Simulation summary

According to r2SCAN meta-GGA, C on O's site next to a vacancy of O in alpha-Al2O3 [R-3c] (charge +2, atom: Al with 4 O at 1.80 to 2.09 Å and 1 C at 1.96 Å, 2.0 Å from the defect) has a ground-state Bader charge of Al of 2.44 e and a Δq_Bader(Al) relative to the pristine bulk of -0.07 e.